First-principles data

With r2SCAN, we obtain for Sr2Au3GaSn4 (P-4m2) an orbital-resolved DOS at EF for Sr 4d (eV⁻¹ per Sr atom) of 0.23, an orbital-resolved DOS at EF for Au 5d (eV⁻¹ per Au atom) of 0.089, an orbital-resolved DOS at EF for Ga 4s (eV⁻¹ per Ga atom) of 0.088, an orbital-resolved DOS at EF for Ga 4p (eV⁻¹ per Ga atom) of 0.16, an orbital-resolved DOS at EF for Sn 5s (eV⁻¹ per Sn atom) of 0.054 and an orbital-resolved DOS at EF for Sn 5p (eV⁻¹ per Sn atom) of 0.40.
With r2SCAN, we obtain for BaCa2LaPd (P4/mmm) an orbital-resolved DOS at EF for Ba 5d (eV⁻¹ per Ba atom) of 1.05, an orbital-resolved DOS at EF for Ca 3d (eV⁻¹ per Ca atom) of 0.35, an orbital-resolved DOS at EF for La 5d (eV⁻¹ per La atom) of 0.83, an orbital-resolved DOS at EF for La 4f (eV⁻¹ per La atom) of 0.088 and an orbital-resolved DOS at EF for Pd 4d (eV⁻¹ per Pd atom) of 0.064.